Within DD-PBE0 on HSE06 geometries, In$_{\mathrm{Ga}}$-Cd$_{\mathrm{Ga}}$ in wurtzite gallium mononitride (charge +1, spin 1, about C1 symmetry, nucleus: Ga with 4 N at 1.94 Å, 3.9 Å from the atom with the most spin) is found to have a ⁶⁹Ga quadrupolar coupling constant C$_Q$ of 8.35 MHz and a Voronoi spin population of the atom of -0.003 electrons.